DFT results

Q: What does HISS give for a vacancy–H defect pair (V_{O}–Hᵢ) in HfZrO₄ (HZO) in Pc, no. 7 (at an O site coordinated by 2 Hf and 1 Zr (mean distance 2.11 Å), magnetic moment 1 μB in charge state +2 and 0 μB in charge state +1, metastable configuration in charge state +1) (remark: one charge is never the lowest (negative U); the pair isn't bound at some charges; such values missed their lab check)?
A: The emission width at 0 K (electron capture at charge +2) is 0.46 eV.

Q: What does HISS give for Cu on the Si site in sinoite (disilicon dinitride oxide) (spin state with total moment 2 μB for defect charge -1 and 1 μB for defect charge -2) (remark: such values missed their lab check)?
A: The emission width at 0 K (electron capture at charge -1) is 0.59 eV and the emission width at 0 K (hole capture at charge -2) is 0.57 eV.

Task: estimate the DD-r2SCAN result for vanadium on the Y site in C-type yttrium oxide (6-coordinate Y site, mean Y–O bond length 2.28 Å, spin-only moments 0 μB (charge +2) and 1 μB (charge +1)) (remark: such values missed their lab check).
Answer: emission width at 0 K (electron capture at charge +2) 0.60 eV

Task: estimate the HISS result for a Zn–H defect pair (Zn_{Al}–Hᵢ) in α-alumina in R-3c, no. 167 (spin state with total moment 1 μB for defect charge -1 and 0 μB for defect charge -2) (remark: one charge is never the lowest (negative U); the pair isn't bound at some charges; such values missed their lab check).
Answer: emission width at 0 K (electron capture at charge -1) 0.81 eV and emission width at 0 K (hole capture at charge -2) 0.80 eV

Task: estimate the r2SCAN result for a Si–vacancy defect pair (Si_{Hf}–V_{O}) in monoclinic hafnium oxide (3-coordinate O site, mean O–Hf bond length 2.08 Å, spin-only moments 0 μB (charge +2) and 1 μB (charge +1)) (remark: one charge is never the lowest (negative U); the host also self-traps holes; such values missed their lab check).
Answer: emission width at 0 K (hole capture at charge +1) 0.49 eV

Q: What does HISS give for C on the O site in hexagonal lanthanum oxide in P-3m1, no. 164 (total magnetic moment 1 μB for q = +1 and 2 μB for q = 0, metastable configuration at q = 0) (remark: one charge is never the lowest (negative U); the host also self-traps holes; such values missed their lab check)?
A: The emission width at 0 K (hole capture at charge 0) is 0.45 eV.

Task: estimate the DD-r2SCAN result for Zn on Al's site next to a vacancy of Al in wurtzite AlN in P63mc (net spin 3 μB at charge -1 and 2 μB at charge -2) (remark: the spin is unsure; the pair isn't bound at some charges; such values missed their lab check).
Answer: emission width at 0 K (electron capture at charge -1) 0.52 eV and emission width at 0 K (hole capture at charge -2) 0.47 eV

Task: estimate the HISS result for H at an interstitial site in cubic Cu₂O (cuprous oxide) in Pn-3m, no. 224 (total magnetic moment 0 μB for q = +1 and 1 μB for q = 0, metastable configuration at q = +1) (remark: such values missed their lab check).
Answer: emission width at 0 K (electron capture at charge +1) 0.18 eV and emission width at 0 K (hole capture at charge 0) 0.15 eV

Task: estimate the HISS result for an Al–C defect pair (Al_{Si}–Cᵢ) in Si (silicon) (total magnetic moment 1 μB for q = 0 and 0 μB for q = -1, metastable configuration at q = -1) (remark: such values missed their lab check).
Answer: emission width at 0 K (hole capture at charge -1) 0.16 eV

Task: estimate the HISS result for Cu on the B site in cubic boron arsenide (spin state with total moment 1 μB for defect charge -1 and 0 μB for defect charge -2) (remark: such values missed their lab check).
Answer: emission width at 0 K (electron capture at charge -1) 0.13 eV and emission width at 0 K (hole capture at charge -2) 0.13 eV

Q: What does HISS give for an In–In defect pair (In_{Ge}–In_{Ge}) in Ge (germanium) (spin state with total moment 0 μB for defect charge 0 and 1 μB for defect charge -1) (remark: the pair isn't bound at some charges; such values missed their lab check)?
A: The emission width at 0 K (electron capture at charge 0) is 0.14 eV and the emission width at 0 K (hole capture at charge -1) is 0.10 eV.

Q: What does DD-r2SCAN give for a Ti–H defect pair (Ti_{Si}–Hᵢ) in beta-silicon nitride in P6₃/m, no. 176 (spin state with total moment 0 μB for defect charge -1 and 1 μB for defect charge -2) (remark: such values missed their lab check)?
A: The emission width at 0 K (electron capture at charge -1) is 0.60 eV and the emission width at 0 K (hole capture at charge -2) is 0.59 eV.

Q: What does r2SCAN give for Bi on the Ti site in anatase titanium dioxide in I4₁/amd, no. 141 (spin state with total moment 0 μB for defect charge +1 and 1 μB for defect charge 0) (remark: one charge is never the lowest (negative U); the host also self-traps holes; such values missed their lab check)?
A: The emission width at 0 K (hole capture at charge 0) is 0.56 eV.

Task: estimate the HISS result for Nb on a lattice site in cubic diamond (carbon) (spin state with total moment 1 μB for defect charge 0 and 2 μB for defect charge -1) (remark: such values missed their lab check).
Answer: emission width at 0 K (electron capture at charge 0) 0.16 eV and emission width at 0 K (hole capture at charge -1) 0.15 eV

Task: estimate the r2SCAN result for Pd on the Ga site in GaAs (gallium arsenide) (spin state with total moment 3 μB for defect charge 0 and 2 μB for defect charge -1) (remark: the spin is unsure; such values missed their lab check).
Answer: emission width at 0 K (electron capture at charge 0) 0.10 eV and emission width at 0 K (hole capture at charge -1) 0.10 eV

Q: What does DD-r2SCAN give for Y on the Zr site in tetragonal ZrSiO₄ (zirconium silicate) in I4₁/amd, no. 141 (spin state with total moment 1 μB for defect charge 0 and 0 μB for defect charge -1) (remark: such values missed their lab check)?
A: The emission width at 0 K (electron capture at charge 0) is 0.68 eV.

Q: What does HISS give for N on the O site in rutile tin dioxide in P4₂/mnm, no. 136 (spin state with total moment 0 μB for defect charge +5 and 1 μB for defect charge +4) (remark: it has rearranged away from the named sites; the same atoms are lower as another defect; an unsure charge correction; such values missed their lab check)?
A: The emission width at 0 K (electron capture at charge +5) is 0.59 eV.

Q: What does r2SCAN give for vanadium on the Al site in AlAs (aluminum arsenide) (spin state with total moment 2 μB for defect charge 0 and 3 μB for defect charge -1) (remark: such values missed their lab check)?
A: The emission width at 0 K (hole capture at charge -1) is 0.15 eV.

Task: estimate the DD-r2SCAN result for Pd on the Cd site in CdTe (cadmium telluride) (spin state with total moment 2 μB for defect charge 0 and 1 μB for defect charge -1) (remark: such values missed their lab check).
Answer: emission width at 0 K (hole capture at charge -1) 0.09 eV

Q: What does DD-r2SCAN give for Co on Al's site in rhombohedral LaAlO3 in R-3c (net spin 0 μB at charge 0 and 1 μB at charge -1, in a metastable form at charge -1) (remark: a lower electronic state was found; such values missed their lab check)?
A: The emission width at 0 K (electron capture at charge 0) is 0.70 eV and the emission width at 0 K (hole capture at charge -1) is 0.65 eV.

Task: estimate the DD-r2SCAN result for an Al–Sn defect pair (Al_{Si}–Sn_{Si}) in low quartz (silica) (total magnetic moment 2 μB for q = +1 and 1 μB for q = 0, metastable configuration at q = 0) (remark: such values missed their lab check).
Answer: emission width at 0 K (electron capture at charge +1) 0.69 eV

Q: What does HISS give for a Mg–vacancy defect pair (Mg_{Ga}–V_{N}) in GaN (gallium nitride) (spin state with total moment 1 μB for defect charge +1 and 0 μB for defect charge 0) (remark: one charge is never the lowest (negative U); such values missed their lab check)?
A: The emission width at 0 K (electron capture at charge +1) is 0.43 eV.

Task: estimate the HISS result for a Ti–vacancy defect pair (Ti_{In}–V_{O}) in bixbyite indium oxide in Ia-3, no. 206 (6-fold O-coordinated In site, mean distance 2.19 Å, total magnetic moment 1 μB for q = +2 and 0 μB for q = +1, metastable configuration for q = +1) (remark: a lower state was found; one charge is never the lowest (negative U); the pair isn't bound at some charges; the host also self-traps holes; such values missed their lab check).
Answer: emission width at 0 K (hole capture at charge +1) 0.42 eV

Task: estimate the r2SCAN result for C at an interstitial site in monoclinic zirconia in P2₁/c, no. 14 (total magnetic moment 1 μB for q = -3 and 0 μB for q = -4, metastable configuration at q = -3) (remark: one charge is never the lowest (negative U); the same atoms are lower as another defect; the host also self-traps holes; such values missed their lab check).
Answer: emission width at 0 K (hole capture at charge -4) 0.43 eV

Q: What does HISS give for As on Si's site next to Sc on Si's site in 4H-SiC in P63mc (on the hexagonal site of Si and the quasi-cubic site of Si, net spin 1 μB at charge +1 and 0 μB at charge 0) (remark: such values missed their lab check)?
A: The emission width at 0 K (electron capture at charge +1) is 0.44 eV.

Task: estimate the DD-r2SCAN result for Se on O's site in β-Ga2O3 in C2/m (on the O site with 3 Ga neighbours at a mean 1.91 Å, net spin 1 μB at charge +1 and 0 μB at charge 0) (remark: one charge is never the lowest (negative U); the host also self-traps holes; such values missed their lab check).
Answer: emission width at 0 K (hole capture at charge 0) 0.46 eV

Task: estimate the HSE06 result for Pd on Ga's site in zinc-blende GaP in F-43m (net spin 1 μB at charge -2 and 0 μB at charge -3) (remark: such values missed their lab check).
Answer: emission width at 0 K (hole capture at charge -3) 0.14 eV